O6 U1 V2 [P-31m], neutral missing O atom (Va_O), 27-atom supercell, elemental reference states by HSE06 (remark: doubtful: it includes the strain energy of another functional's geometry) -> formation energy E_f 3.00 eV
N4 Ti1 Zr3 [I4/mmm], neutral missing N atom (v_N) (next to 1 Ti and 5 Zr), 32-atom supercell, elemental reference states by HSE06 (remark: doubtful: it includes the strain energy of another functional's geometry) -> formation energy E_f 3.20 eV
Ba2 O8 Zr3 [C2/m], neutral missing O atom (v_O) (site 1 of 3), 26-atom supercell, elemental reference states by GGA-PBEsol -> formation energy E_f 6.50 eV
Ge1 Ir1 Ti1 [P-62c], neutral missing Ir atom (v_Ir) (10-fold site), 36-atom supercell, elemental reference states by HSE06 (remark: doubtful: it includes the strain energy of another functional's geometry) -> formation energy E_f 3.18 eV
Ga3 Sb3 Sc10 [P-62m], neutral Ga-on-Sb antisite (Ga_Sb), 32-atom supercell, elemental reference states by HSE06 (remark: doubtful: it includes the strain energy of another functional's geometry) -> formation energy E_f 0.84 eV
Ca6 Ir1 Pd1 Sr2 [Fm-3m], neutral Sr-on-Ca antisite (Sr_Ca), 40-atom supercell, elemental reference states by HSE06 (remark: doubtful: it includes the strain energy of another functional's geometry) -> formation energy E_f 0.18 eV
Nb1 Se6 Te2 W3 [P3m1], neutral W-on-Te antisite (W_Te) (site 2 of 2), 36-atom supercell, elemental reference states by MS-B86bl (remark: doubtful: it includes the strain energy of another functional's geometry) -> formation energy E_f 4.13 eV
Ti3CoS6 [R-3], neutral S vacancy, 30-atom cell, from the pure elements by MACE-MPA-0 (machine-learned potential) -> formation energy E_f 2.42 eV
Ti2Ni2Sn [P42/mnm], neutral Sn vacancy, 40-atom cell, from the pure elements by GGA-PBEsol -> formation energy E_f 3.60 eV
Bi1 Pt2 Te3 [P-3m1], neutral Pt-on-Te antisite (Pt_Te), 36-atom supercell, elemental reference states by GGA-PBEsol -> formation energy E_f 1.51 eV
Mg3HfZr12 [P4/mmm], neutral Mg-on-Zr antisite (site 5 of 5), 32-atom cell, from the pure elements by PET-OMat-S (machine-learned potential) -> formation energy E_f 0.39 eV
Ga8 S2 Se5 Te1 [Pm], neutral missing S atom (v_S) (site 2 of 2), 32-atom supercell, elemental reference states by LDA (remark: doubtful: it includes the strain energy of another functional's geometry) -> formation energy E_f 3.25 eV
Cu2 Hg1 Se4 Si1 [I-42m], neutral Si-on-Cu antisite (Si_Cu), 32-atom supercell, elemental reference states by r2SCAN+rVV10 (remark: doubtful: it includes the strain energy of another functional's geometry) -> formation energy E_f 2.46 eV
Al4 As3 Ga1 P2 [I-4m2], neutral Ga-on-Al antisite (Ga_Al) (next to 2 As and 2 P), 50-atom supercell, elemental reference states by GGA-PBEsol -> formation energy E_f 0.30 eV
Cd1 S2 Se1 Zn2 [R3m], neutral missing Se atom (v_Se), 24-atom supercell, elemental reference states by MS-B86bl -> formation energy E_f 1.54 eV
Fe4 Mg1 Mo1 [F-43m], neutral missing Mg atom (v_Mg), 24-atom supercell, elemental reference states by SevenNet-l3i5 (machine-learned potential) -> formation energy E_f 1.85 eV